When a Si dangling bond (backed by three C) near the interface of SiO2 on 4H-SiC(1-100) (0.3 Å into the 4H-SiC from interface 1) is calculated with TASK (remark: one site in one model; the same calculation in HSE06 failed its lab check), the defect level (+1/0) above E$_{V}$ of 4H-SiC is 1.24 eV and the defect level (0/-1) above E$_{V}$ of 4H-SiC is 2.79 eV.